A Ga atom (bonded to 4 O; 3.50 Å from the defect) at an O vacancy (charge +2; the missing O was bonded to 2 In and 1 Zn; nearest metals Zn at 2.0 Å, In at 2.0 Å, In at 2.6 Å, Ga at 3.1 Å and Ga at 3.2 Å) in amorphous InGaZnO4 (cooled at 270 K/ps) was studied in LAK on r²SCAN geometries (remark: such values missed their lab check; a learned potential made the glass), where its NQCC C_Q for Ga-71 equals 19.9 MHz.